Simulation summary

r2SCAN with HSE06's shift gives a-Ge–As–Se (24 at.% Ge, 8 at.% As and 68 at.% Se) (remark: a learned potential made the glass; this method failed a lab check: Tauc gap, between like materials) a calculated optical band gap E$_{g}$ from the Tauc plot of 1.73 eV.

r2SCAN with HSE06's shift gives amorphous W13Te87 oxide (remark: a learned potential made the glass) a calculated optical band gap E$_{g}$ from the Tauc plot of 3.53 eV and an index of refraction (n) for 633 nm light of 2.208.